Calculated properties

## CaLaTaO4F2 (space group P-1)
DFT-r2SCAN results
ΔHf: -3.73 eV/atom

## GdY2Sc2ZrO12 (space group Cm)
DFT-r2SCAN results
ΔHf: -3.21 eV/atom

## Mo3Co2Si3 (space group Cmcm)
DFT-r2SCAN results
ΔHf: -0.34 eV/atom

## CaCu3Ga (space group I4mm)
DFT-PBEsol results
ΔHf: -0.14 eV/atom